Simulation summary

[MACE-MPA-0 (machine-learned potential)] Rh₃Si (I4/mcm), (101) surface plane, d_slab = 6.5 Å: surface energy = 1.96 J/m²
[LDA] Ca₅Mg₄Y (P4/mmm), (110) surface plane, d_slab = 10.9 Å (remark: doubtful: it includes the strain energy of another functional's geometry): surface energy = 0.75 J/m²
[r2SCAN-L] HfNbSn (I4/mmm), (100) surface, 8.0 Å film (remark: doubtful: it includes the strain energy of another functional's geometry): surface energy = 1.90 J/m²
[MACE-MPA-0 (machine-learned potential)] SrYGa4 (I-4m2), (100) surface, 4.2 Å film: surface energy = 0.88 J/m²
[HSE06] KMgSbCl₆ (P312), (11-20) surface plane, d_slab = 13.4 Å: surface energy = 0.12 J/m²
[PET-OMat-S (machine-learned potential)] Ba₃RhC₃N₃ (P6₃/m), (0001) surface plane, d_slab = 5.7 Å: surface energy = 0.33 J/m²
[r²SCAN] M-GdTaO₄, (010) surface plane, d_slab = 5.5 Å: surface energy = 1.42 J/m²
[PET-OMat-S (machine-learned potential)] Co4Pt4Ni (I4/mmm), (110) surface, 11.2 Å film: surface energy = 2.38 J/m²